{"formula": "palladium cobalt silicide (PdCoSi₄)", "sg": "R-3m", "case": "at 16 GPa", "xc": "LAK", "remark": "doubtful: it relaxed to a cell whose proportions differ from the given one's by over 8%", "atomic volume [Å3/atom]": 13.3}
{"formula": "intermetallic Co₂GaAl", "sg": "P4/mmm", "case": "+3% axial strain in the [110] direction", "xc": "PET-OMat-S (machine-learned potential)", "atomic volume [Å3/atom]": 12.0}
{"formula": "Mg2SbSe2", "sg": "P63/mmc", "xc": "r2SCAN+D3(BJ)", "atomic volume [Å3/atom]": 24.9}
{"formula": "rock-salt hafnium carbide", "sg": "Fm-3m", "case": "ε_biax = -1% in the (110) plane", "xc": "PBEsol", "atomic volume [Å3/atom]": 12.0}
{"formula": "indium scandium lanthanum oxide (In₂ScLaO₆)", "sg": "P-6m2", "xc": "MACE-MPA-0 (machine-learned potential)", "atomic volume [Å3/atom]": 15.1}
{"formula": "Zn₄Se₂TeS", "sg": "Pmm2", "xc": "PBEsol", "atomic volume [Å3/atom]": 22.8}
{"formula": "Cu₆STeCl₂", "sg": "C2", "xc": "PBE", "atomic volume [Å3/atom]": 18.7}
{"formula": "Sc₂CO", "sg": "P-6m2", "xc": "MACE-MPA-0 (machine-learned potential)", "atomic volume [Å3/atom]": 13.8}